Calculated properties

* orthorhombic barium nickel palladium oxide BaNiPdO$_{4}$ (Imma, orthorhombic): r2SCAN+U energy above the ground-state hull 206 meV per atom, mass density 6.29 g/cc
* triclinic cesium chromium thorium oxide CsCr$_{2}$ThO$_{8}$ (P$\bar{1}$, triclinic): r2SCAN+U separation of the two highest valence bands in the VBM spin channel 0.01 eV